Within PBEsol, rutile tungsten dioxide (P4_2/mnm) is found to have a density of states within about 0.2 eV of the Fermi level of 0.284 states/eV per atom, a shear modulus (Hill average) of 155.8 GPa, a Young's modulus (Hill average) of 400.9 GPa, an elastic constant C11 of 454.5 GPa, an elastic constant C12 of 346.7 GPa and an elastic constant C13 of 172.9 GPa.
Within GFN1-xTB (tight binding), Si3C2 (R3m) (-1.5% equibiaxial strain in (0001)) is found to have a density of states within about 0.2 eV of the Fermi level of 0.217 states/eV per atom.